| crystal | space group | theory | result |
|---|---|---|---|
| Sr₂GeTcO₆ | P6₃/mmc, no. 194 | r2SCAN | calculated E_g^dir 1.87 eV |
| TiCo₂Be | Fm-3m, no. 225 | HSE06 | calculated E_g 0.44 eV |